{"formula": "O2 on a monolayer of Re on Os(0001) at -4.25% strain, with oxygen at 3/4 ML", "xc": "BEEF-vdW (Quantum ESPRESSO, free layers: 2, layers: 4)", "activation barrier for dissociation of O2 [eV]": 0.41, "energy change on dissociative chemisorption of O2 [eV]": -5.05}
{"formula": "Sb_Si at the a-Ni0.50Si0.50/Si contact (plane 3, site 1, 4 Si neighbours, sample 3)", "xc": "a tunnelling model on r²SCAN (VASP, relaxed, force limit: 0.02, k points: 4, spin orbit: False)", "decimal logarithm of the specific contact resistivity in ohm cm²": -9.42}